r²SCAN predicts that chalcopyrite MgGeAs$_{2}$ has a unit-cell edge length a of 5.962 Å and a cell length c of 11.09 Å.
r²SCAN predicts that Zn substituting for B in CuBC4N4 in P-43m (1 in 4) has a unit-cell edge length a of 5.506 Å, a mean distance between the dopant and its 4 nearest neighbours of 1.980 Å and a ΔV/V (per-atom volumes) of 6.800 %.
HSE06 gives La$_{2}$Ir$_{4}$AsP$_{3}$ in P$\bar{4}$m2, #115 a density of states N(E) averaged over approximately E$_{F}$ ± 0.4 eV of 0.293 states/eV per atom.
r²SCAN predicts that the (010) surface of BaMnF4 in Cmc21 (22.6 Å film) (remark: not the ground state) has a maximum site-projected spin moment of 4.383 μB.
HSE06 gives the (010) surface of Ru3Co2Ni2 in Cm (3.9 Å film) (remark: doubtful: the run may have ended in a false, metastable or unconverged electronic or spin state) a density of states N(E) averaged over approximately E$_{F}$ ± 0.2 eV of 0.284 states/eV per atom, a spin polarisation near the Fermi level of 11.76 % and a maximum site-projected spin moment of 2.388 μB.
DD-RSH-CAM predicts that the point defect Sb$_{\mathrm{Te}}$ in Cs$_{6}$OTe$_{2}$ in P$\bar{3}$, #147 (sublattice concentration 1/6) (remark: doubtful) has a calculated widest DOS gap near the Fermi level E$_{F}$ of 1.633 eV and a net spin magnetisation per cell of 1 μB.
LDA predicts that PtCu$_{4}$Ni$_{2}$ in P$\bar{1}$, #2 (remark: doubtful: it includes the strain energy of another functional's geometry) has an E$_{f}$ of -0.03 eV atom⁻¹.
PBEsol+D3(BJ) predicts that the (11$\bar{2}$0) surface plane of GaAl$_{2}$As$_{3}$ in P3m1, #156 (4.0 Å thick) has an ionization potential of 5.55 eV.
r2SCAN+rVV10 gives Fe substituting for Cu in delafossite ScCuO2 in R-3m (1 in 7) a net spin magnetisation per cell of 3 μB and a maximum site-projected spin moment of 2.811 μB.
r²SCAN gives the (11$\bar{2}$0) surface plane of SrAgBi in R$\bar{3}$m, #166 (5.0 Å thick) an E$_{vac}$ − E$_{F}$ of 3.30 eV.
r²SCAN predicts that the (110) surface plane of Mg$_{5}$Sc$_{4}$ in I4/mmm, #139 (13.3 Å thick) has a γ$_{surf}$ of 1.30 J m⁻².
r²SCAN gives a (110) film of Ta4Nb4Mo (about 14 Å thick (on the ordered crystal's own axes), with Ti for the outermost Nb) (remark: doubtful) an E$_{vac}$ − E$_{F}$ of 4.20 eV.
TM gives Hg substituting for Cd in MgCd2ZnO4 in C2/m (1 in 8) (remark: doubtful: it includes the strain energy of another functional's geometry) a substitutional energy of 1.81 eV.
r²SCAN gives the point defect F$_{\mathrm{O}}$ (site 2 of 4) in ZrVO$_{4}$ in C2/m, #12 (dopant: F, 4.17%) (remark: doubtful) a calculated widest DOS gap near the Fermi level E$_{F}$ of 1.802 eV.
HSE12s predicts that the (11$\bar{2}$0) surface plane of BaZrP$_{2}$ in R$\bar{3}$m, #166 (3.9 Å thick) (remark: doubtful: this k-mesh is coarse for a metal) has a CBM depth below vacuum of 2.52 eV.
optPBE-vdW gives the neutral point defect V$_{\mathrm{Sc}}$ (next to 5 Cl and 1 Ni) in Sc$_{7}$NiCl$_{12}$ in R$\bar{3}$, #148 (40-atom simulation cell, with respect to the elemental phases) (remark: doubtful: it includes the strain energy of another functional's geometry) a formation enthalpy of 1.92 eV.
PBEsol gives the (100) surface plane of Nb$_{5}$Au in Cmmm, #65 (9.2 Å thick) a γ$_{surf}$ of 2.33 J m⁻².
r2SCAN+rVV10 predicts that the (100) surface of NbNiSi in P4/nmm (7.1 Å film) has an E$_{vac}$ − E$_{F}$ of 4.41 eV.
rigid-ion Morse (force field) gives SnSiO$_{4}$ in P6$_{3}$, #173 (remark: doubtful) a polycrystalline shear modulus in the Voigt-Reuss-Hill approximation of 23.58 GPa, a polycrystalline Young's modulus (Hill) of 65.47 GPa, a highest zone-center phonon frequency of the computed cell of 1031 cm^-1, a ν$_{VRH}$ of 0.388, a speed of sound (longitudinal, polycrystalline) of 7.058 km s⁻¹ and a shear sound speed (polycrystalline) of 3.018 km s⁻¹.
HISS gives the (0001) surface of Ni3Ge2 in R-3m (12.2 Å film) (remark: doubtful: it includes the strain energy of another functional's geometry) a γ$_{surf}$ of 1.56 J m⁻².
HSE12 gives the (100) surface plane of Cu$_{2}$InAlSe$_{4}$ in I$\bar{4}$2m, #121 (11.3 Å thick) a calculated minimum direct band gap of 1.635 eV.
PBEsol+DMFT predicts that the neutral point defect V$_{\mathrm{H}}$ (4-fold site) in BaCa$_{2}$Ti$_{2}$H$_{14}$ in I4/mmm, #139 (38 atoms per supercell) has a maximum long-time d-shell magnetic moment in the paramagnetic phase of 0.460 μB and a maximum short-time (τ = 0) d-shell moment of 1.593 μB.
r²SCAN predicts that the neutral point defect H$_{\mathrm{i}}$ in Eu$_{2}$SO$_{6}$ in C2/c, #15 (36 atoms per supercell) has a density of states N(E) averaged over approximately E$_{F}$ ± 0.4 eV of 0.330 states/eV per atom, a spin polarisation near the Fermi level of 100 %, a net spin magnetisation per cell of 49 μB and a maximum site-projected spin moment of 6.149 μB.
PBEsol gives the (100) surface plane of Rh$_{3}$In in Pmmn, #59 (4.5 Å thick) an E$_{vac}$ − E$_{F}$ of 4.80 eV.